Simulation summary

Calculations on tetragonal HfO₄Pb₂ (space group P4₂/mbc) with MACE-MPA-0 (machine-learned potential) yield a Voigt–Reuss–Hill shear modulus of 12.89 GPa, a Hill Young's modulus EH of 35.65 GPa, an elastic stiffness coefficient c11 of 54.07 GPa, an elastic stiffness coefficient c12 of 53.17 GPa, an elastic stiffness coefficient c13 of 29.19 GPa and an elastic stiffness coefficient c33 of 140.8 GPa.